First-principles data

TiHfSi in No. 194, (0001) in-plane biaxial strain of +1.2%
functional: DFT (LDA)
remark: doubtful
mean density of states in a window of roughly ±0.2 eV centred on E_F: 0.382 states/eV per atom

Li2TaNbO6 in No. 148, uniaxial strain ∥ [0001]: +1.6%
functional: DFT (LDA)
strain energy E_s: 1.720 meV per atom
uniaxial tensile stress (negative in compression): 3.711 GPa